Simulation summary

mBEEF gives the (110) surface of Y3ScAg2 in P4/mmm (10.0 Å film) a density of states N(E) averaged over approximately EF ± 0.2 eV of 1.034 states/eV per atom.

BEEF-vdW gives Hf3Zr3RuS in P1 a density of states N(E) averaged over approximately EF ± 0.4 eV of 0.711 states/eV per atom.